r2SCAN predicts that Ti5Si3(0001)/Si0.5Ge0.5(111) interface with Ga substituted for Ge or Si (0.63 × 10¹⁴ atoms per square centimeter) (remark: another sort of site lies lower; the contact is strongly strained; an idealized interface; this method failed its lab check) has an E_seg (relative to bulk Si0.5Ge0.5) of -0.67 eV and an E_seg (relative to bulk Ti5Si3) of -0.91 eV.
r2SCAN predicts that NiSi0.5Ge0.5(010)//Si0.5Ge0.5(001) interface, La on Ni site (0.81 × 10¹⁴ atoms per square centimeter) (remark: another sort of site lies lower; a nearly equal site gives another shift; an idealized interface; this method failed its lab check) has an E_seg (relative to bulk NiSi0.5Ge0.5) of -2.20 eV and a change in n-type Schottky barrier height (doped − undoped) of 0.00 eV.
r2SCAN gives interfacial Cd occupying Ga or In lattice sites in the In0.5Ga0.5P/GaAs(001) heterostructure (1.56 × 10¹⁴ atoms per square centimeter) an E_seg (relative to bulk GaAs) of -0.10 eV, an E_seg (relative to bulk In0.5Ga0.5P) of -0.15 eV and a partition energy E_part (in In0.5Ga0.5P − in GaAs) of 0.04 eV.
HSE06 predicts that substitutional Se on the Ge site at the PdGe(001)/Ge(111) interface (1.2 × 10¹⁴ atoms per square centimeter) (remark: the reference site may not be converged; an idealized interface; the same calculation in r2SCAN failed its lab check) has a segregation energy relative to bulk germanium of -2.43 eV, an E_seg (relative to bulk PdGe) of -1.48 eV and an impurity energy in bulk PdGe relative to bulk germanium of -0.95 eV.